formula	method	remark	φBn [eV]	φBp [eV]
δ-Ni2Si (100) contact on tetragonal CuGaSe2 (101)	r2SCAN+rVV10 with HSE06 band edges	this method failed a lab check: a barrier's change between two metals on one substrate	0.489	0.874
hexagonal Mg (0001) contact on orthorhombic RuGa2 (001)	r2SCAN+rVV10 with HSE06 band edges	this method failed a lab check: a barrier's change between two metals on one substrate	0.691	-0.102